When the neutral point defect Va_{Si} in LiNbO3-type magnesium metasilicate (40-atom host supercell) is calculated with DFT (PBE), the calculated width of the largest electronic gap close to EF is 5.397 eV and the calculated energy of the lowest unoccupied state relative to the highest occupied state is 0.000 eV. When undoped MgSiO3 (enstatite, Pbca) is measured, the band gap is 8.8 eV (300 K, normal-incidence specular reflectance). When 2H-tungsten diselenide in P63/mmc (with -0.5% equibiaxial strain applied parallel to (0001)) is calculated with DFT (PBE), the calculated width of the largest electronic gap close to EF is 0.876 eV and the calculated energy of the lowest unoccupied state relative to the highest occupied state is 0.876 eV. Experimentally, unstrained WSe2 (layer-type, P63/mmc) has a band gap of 1.2 eV. We ran HSE06@PBE on the point defect P_{N} in zinc-blende gallium nitride (1 out of 16) and found that its calculated width of the largest electronic gap close to EF is 2.251 eV and its calculated energy of the lowest unoccupied state relative to the highest occupied state is 2.251 eV. In experiments on undoped GaN (cubic, F-43m), the band gap is 3.3 eV. We ran HSE06 hybrid DFT on the neutral point defect Va_{Se} (site 2 of 5) in Cd6Se5Te in P3m1 (36-atom host supercell) and found that its calculated width of the largest electronic gap close to EF is 0.887 eV and its calculated energy of the lowest unoccupied state relative to the highest occupied state is 0.887 eV.